Simulation summary

Formula & Symmetry & Functional & Remark & Result \\
\hline
C32H28Co3N6O10 & P-1, no. 2 & r²SCAN+rVV10 & - & volume 9.7 Å³ per atom \\
HfTa2C3 & Immm & r²SCAN & metallic, and in good metals electrons carry most of the heat & Wiedemann–Franz estimate of κe at T = 300 K 40 W/(m·K); B/G 1.38; longitudinal speed of sound 6.62 km s⁻¹; transverse speed of sound 4.02 km s⁻¹; Debye sound velocity vD 4.44 km s⁻¹; TD 586 K; κL,min 1.6 W/(m·K) \\
silver palladium telluride (Ag2Pd14Te9) & I4/m, no. 87 & r²SCAN & - & interband part of Im ε(ω) at a photon energy of 0.5 eV 83; interband part of Im ε(ω) at a photon energy of 0.75 eV 50; interband part of Im ε(ω) at a photon energy of 1 eV 44; interband part of Im ε(ω) at a photon energy of 1.25 eV 36; interband part of Im ε(ω) at a photon energy of 1.5 eV 30; interband part of Im ε(ω) at a photon energy of 2 eV 16 \\
Br6 Cs1 Cu1 Se1 & C2, no. 5 & r²SCAN+rVV10 & - & VB1–VB2 splitting 0.13 eV \\
barium manganese protactinium sulfide (Ba2MnPaS5) & Cmc2_1, no. 36 & r²SCAN+rVV10 shifted to the HSE06 gap & - & na(589 nm) 2.44; b-axis refractive index at 589 nm 2.39; index of refraction for c-polarized light (589 nm) 2.30 \\
Mg3Ag4Al & I4/mmm & r²SCAN & - & average Bader volume of Mg 6.1 Å³; average Bader volume of Ag 27.0 Å³; average Bader volume of Al 13.2 Å³ \\
Sr5ZrTi4O15 & P4/mmm & r²SCAN & - & ab-plane effective electron mass 0.47 m_e \\
Mg3Ir2In & Cmmm & r²SCAN & - & ratio of absorption cross-section to particle volume for a small sphere suspended in water at wavelengths of 400 to 700 nm 20 μm²/μm³; ratio of absorption cross-section to particle volume for a small sphere suspended in water at wavelengths of 700 to 1350 nm 4.4 μm²/μm³ \\